Calculations on the reaction Si2H6* → SiH3SiH2* + H* on Si/Ti-terminated C54-TiSi2(131) (axes a < b < c) with harmonic transition-state theory on RPBE//rev-vdW-DF2 yield a base-10 logarithm of the forward reaction rate constant in s⁻¹ at 200 °C of 13.0, a base-10 logarithm of the forward reaction rate constant in s⁻¹ at 300 °C of 13.1, a base-10 logarithm of the forward reaction rate constant in s⁻¹ at 400 °C of 13.0 and a log10 of the reaction probability per incident gas molecule at 300 °C of 0.0.
With harmonic transition-state theory on RPBE//rev-vdW-DF2, we obtain for the reaction Ir(CH2CHCH2)(CH2CHCH)* → Ir(CH2CHCH2)* + CH2CHCH* on Ir(111) a base-10 logarithm of the forward reaction rate constant in s⁻¹ at 200 °C of 10.5, a base-10 logarithm of the forward reaction rate constant in s⁻¹ at 300 °C of 11.1, a base-10 logarithm of the forward reaction rate constant in s⁻¹ at 400 °C of 11.5 and a log10 of the reverse reaction rate per site in s⁻¹ at unit coverages and 300 °C of 8.3.
With harmonic transition-state theory on r2SCAN+rVV10//rev-vdW-DF2, we obtain for the dissociation of adsorbed acac into adsorbed CH3C(O)CC(CH3)O and H on Mo(110) (acac: acetylacetonate) (remark: the same calculation in rev-vdW-DF2 missed its lab check on barriers) a base-10 logarithm of the forward reaction rate constant in s⁻¹ at 200 °C of 10.0, a base-10 logarithm of the forward reaction rate constant in s⁻¹ at 300 °C of 10.6, a base-10 logarithm of the forward reaction rate constant in s⁻¹ at 400 °C of 11.0 and a log10 of the reverse reaction rate per site in s⁻¹ at unit coverages and 300 °C of 4.3.
With harmonic transition-state theory on optB88-vdW//rev-vdW-DF2, we obtain for the reaction Ru(cymene)* + O* → Ru(cyclo[C(CH(CH2)(CH3))CHCHC(CH3)CHCH])* + OH* on Ru(10-15) (cymene: p-cymene) (remark: the same calculation in rev-vdW-DF2 missed its lab check on barriers) a log10 k_fwd (s⁻¹ per site, unit coverages) at 200 °C of -2.9, a log10 k_fwd (s⁻¹ per site, unit coverages) at 300 °C of -0.1, a log10 k_fwd (s⁻¹ per site, unit coverages) at 400 °C of 1.8 and a log10 of the reverse reaction rate per site in s⁻¹ at unit coverages and 300 °C of -0.4.
With harmonic transition-state theory on rev-vdW-DF2, we obtain for the reaction C2H6* → 2 CH3* on Ni-terminated δ-Ni2Si(100) (axes b < a < c) (remark: this method missed its lab check on barriers) a base-10 logarithm of the forward reaction rate constant in s⁻¹ at 200 °C of -6.8, a base-10 logarithm of the forward reaction rate constant in s⁻¹ at 300 °C of -3.5, a base-10 logarithm of the forward reaction rate constant in s⁻¹ at 400 °C of -1.2, a log10 of the reverse reaction rate per site in s⁻¹ at unit coverages and 300 °C of -0.9 and a log10 of the reaction probability per incident gas molecule at 300 °C of -15.1.
With harmonic transition-state theory on rev-vdW-DF2, we obtain for MoF4_ads → MoF3_ads + F_ads on silicon-terminated tetragonal MoSi2(112) (remark: this method missed its lab check on barriers; the saddle is mainly another motion than the bond's breaking) a base-10 logarithm of the forward reaction rate constant in s⁻¹ at 200 °C of 11.4, a base-10 logarithm of the forward reaction rate constant in s⁻¹ at 300 °C of 11.6, a base-10 logarithm of the forward reaction rate constant in s⁻¹ at 400 °C of 11.7 and a log10 of the reverse reaction rate per site in s⁻¹ at unit coverages and 300 °C of 2.4.
With harmonic transition-state theory on optB88-vdW//rev-vdW-DF2, we obtain for the surface reaction PH(ads) → H(ads) + P(ads) on Al/Co-terminated CoAl(110) (remark: the same calculation in rev-vdW-DF2 missed its lab check on barriers; the saddle is mainly another motion than the bond's breaking) a base-10 logarithm of the forward reaction rate constant in s⁻¹ at 200 °C of 9.2, a base-10 logarithm of the forward reaction rate constant in s⁻¹ at 300 °C of 9.9, a base-10 logarithm of the forward reaction rate constant in s⁻¹ at 400 °C of 10.4 and a log10 of the reverse reaction rate per site in s⁻¹ at unit coverages and 300 °C of 3.6.
With harmonic transition-state theory on optB88-vdW//rev-vdW-DF2, we obtain for the reaction CF3C(O)CC(O)CF2O* → CF2C(O)CC(CF3)O* + O* on Cu(111) (remark: the same calculation in rev-vdW-DF2 missed its lab check on barriers) a base-10 logarithm of the forward reaction rate constant in s⁻¹ at 200 °C of -1.6, a base-10 logarithm of the forward reaction rate constant in s⁻¹ at 300 °C of 1.0, a base-10 logarithm of the forward reaction rate constant in s⁻¹ at 400 °C of 2.8 and a log10 of the reverse reaction rate per site in s⁻¹ at unit coverages and 300 °C of 10.7.
Calculations on the reaction RhO(acac)* → Rh(acac)* + O* on Rh(111) (acac: acetylacetonate) with harmonic transition-state theory on rev-vdW-DF2 (remark: this method missed its lab check on barriers) yield a base-10 logarithm of the forward reaction rate constant in s⁻¹ at 200 °C of 7.8, a base-10 logarithm of the forward reaction rate constant in s⁻¹ at 300 °C of 8.8, a base-10 logarithm of the forward reaction rate constant in s⁻¹ at 400 °C of 9.4 and a log10 of the reverse reaction rate per site in s⁻¹ at unit coverages and 300 °C of 10.7.
Calculations on CH3CCH(ads) → CH3CC(ads) + H(ads) on NiAl(110) with mixed Al/Ni termination with harmonic transition-state theory on rev-vdW-DF2 (remark: this method missed its lab check on barriers) yield a base-10 logarithm of the forward reaction rate constant in s⁻¹ at 200 °C of 1.0, a base-10 logarithm of the forward reaction rate constant in s⁻¹ at 300 °C of 3.3, a base-10 logarithm of the forward reaction rate constant in s⁻¹ at 400 °C of 4.9, a log10 of the reverse reaction rate per site in s⁻¹ at unit coverages and 300 °C of 5.4 and a log10 of the reaction probability per incident gas molecule at 300 °C of 0.0.
Calculations on formation of cyclo[CH(SiCl)CHCHCHCH]* and Cl* from cyclo[CH(SiCl2)CHCHCHCH]* on the NiSi(111) facet with Ni/Si termination with harmonic transition-state theory on r2SCAN+rVV10//rev-vdW-DF2 (remark: the same calculation in rev-vdW-DF2 missed its lab check on barriers) yield a base-10 logarithm of the forward reaction rate constant in s⁻¹ at 200 °C of 10.1, a base-10 logarithm of the forward reaction rate constant in s⁻¹ at 300 °C of 10.7, a base-10 logarithm of the forward reaction rate constant in s⁻¹ at 400 °C of 11.1 and a log10 of the reverse reaction rate per site in s⁻¹ at unit coverages and 300 °C of 8.0.
Calculations on the reaction Ru(cyclo[CCHCHCHCHCH])(chd)* → Ru(chd)* + cyclo[CCHCHCHCHCH]* on Ru/Si-terminated CsCl-type RuSi(110) (chd: 1,3-cyclohexadiene) with harmonic transition-state theory on rev-vdW-DF2 (remark: this method missed its lab check on barriers) yield a base-10 logarithm of the forward reaction rate constant in s⁻¹ at 200 °C of 3.9, a base-10 logarithm of the forward reaction rate constant in s⁻¹ at 300 °C of 5.6, a base-10 logarithm of the forward reaction rate constant in s⁻¹ at 400 °C of 6.7 and a log10 of the reverse reaction rate per site in s⁻¹ at unit coverages and 300 °C of 6.9.
Calculations on Cl atom transfer from adsorbed Ta(CH3)2Cl2 to the Si-terminated TaSi2(10-12) surface, leaving Ta(CH3)2Cl* with harmonic transition-state theory on optB88-vdW//rev-vdW-DF2 (remark: the same calculation in rev-vdW-DF2 missed its lab check on barriers; the surface itself rearranges) yield a base-10 logarithm of the forward reaction rate constant in s⁻¹ at 200 °C of 8.1, a base-10 logarithm of the forward reaction rate constant in s⁻¹ at 300 °C of 8.9, a base-10 logarithm of the forward reaction rate constant in s⁻¹ at 400 °C of 9.4 and a log10 of the reverse reaction rate per site in s⁻¹ at unit coverages and 300 °C of 3.1.